With RPBE ΔSCF on r2SCAN+rVV10 geometries, we obtain for a surface Ti atom (bonded to 5 N, and to Cl of the adsorbate; 0.1 Å below the adsorbate-free surface's top heavy atom; one of 2 alike) beside intact adsorbed SiMe2Cl2 on clean TiN(100) slab (θ = 0.86 nm⁻²) (remark: its lab check passed, but had no case like this; partly dissociated, with a bond stretched by over 18%; its calibration, in a metal, may not carry over; at best metastable, as a reacted form is lower) a BE(Ti 2p3/2) relative to the Fermi edge with single-line experimental calibration of 454.81 eV.

Calculations on the reaction H2O → OH* + H* (dissociative adsorption) on bare Co(0001) (0.84 nm² cell) with r2SCAN+rVV10 yield a R(H-O) in the transition-state geometry, bond broken of 1.24 Å and a lower bound on the magnitude of the imaginary frequency at the transition state of 1213 cm⁻¹.

Calculations on an N vacancy with added F near the interface of Si3N4 on the polar faces of GaN (6.0 Å into the GaN from interface 2, the N face, (000-1), of GaN against Si3N4) with DFT (r2SCAN) (remark: one site in one model; not checked against measurements) yield a passivation energy referenced to molecular F$_2$ (negative = exothermic, E$_F$ at mid-gap of GaN) of -4.18 eV and a reaction energy for defect + HF → passivated defect + 1/2 H$_2$ (negative if exothermic), Fermi level at midgap of GaN of -1.36 eV.

With r2SCAN+rVV10, we obtain for zb-GaN with 2.08% P on the anion sublattice (variable-cell relaxation to zero stress, Ga$_{48}$PN$_{47}$ supercell) a Ga effective coordination number of 4.0, a mean bond length at Ga sites of 1.950 Å, a N effective coordination number of 4.0, a mean bond length at N sites of 1.948 Å, a P effective coordination number of 4.0 and a mean bond length at P sites of 2.204 Å.

With DFT (r2SCAN), we obtain for a B interstitial (B$_\text{i}$) in zinc blende boron nitride (spin state with total moment 0 μB for defect charge +1 and 1 μB for defect charge 0, metastable form of the defect at charge 0) a ΔQ (+1/0) of 0.87 amu^½ Å and a largest shift in atomic position between the relaxed +1 and 0 charge states of 0.19 Å.

Calculations on aqueous [Ru(C3H2O4)(OH)(H2O)4]⁻ (octahedral, singlet, ligand bound by 1 carboxyl O; ligand, in any protonation state: malonate) with B3LYP-D4/C-PCM with no outer waters yield a largest harmonic vibrational wave number ν̃ of 3807 cm⁻¹.

With rev-vdW-DF2, we obtain for the reaction Cu(acac)2* + H* → Cu(acac)* + Hacac* on Al-terminated θ-CuAl2(001) precovered with 16.4 H per nm² (1.83 nm² cell, Hacac: acetylacetone (enol), acac: acetylacetonate) (remark: this method missed its lab check on clean surfaces' barriers; the surface itself rearranges; the layer rearranges into a higher form than its reference, and a lower one may exist; may include a further rebuilding of the surface; only an estimate, as no saddle converged; further bonds break past the saddle) an activation barrier from reactants adsorbed at infinite separation of 1.95 eV.

With ωB97M-V/C-PCM//B3LYP-D4, we obtain for OH⁻-induced Si–Si bond breaking in water at a Si(OH)-Si vertex of the H-passivated Si10 cage mimicking Si(111) (3 additional explicit water molecules, 1 M etchant, associative mechanism) (remark: this method missed its lab check) a Gibbs free energy barrier at 25 °C (largest rise from the reactants or any preceding minimum) of 57.6 kJ/mol and a log10 k (Eyring, per bond, k in s⁻¹, 25 °C, 1 M etchant) of 2.7.